Computed values

| Crystal | System | Functional | IP [eV] |
|---|---|---|---|
| WSe2 | freestanding sheet | DFT (PBE) | 5.11 |